r2SCAN-D4//ωB97X-D3(BJ) run on the gas-phase dissociation YCp2(SiH3) → YCp2 + SiH3 (remark: not checked against measurements) finished: bond dissociation energy at 0 K = 2.64 eV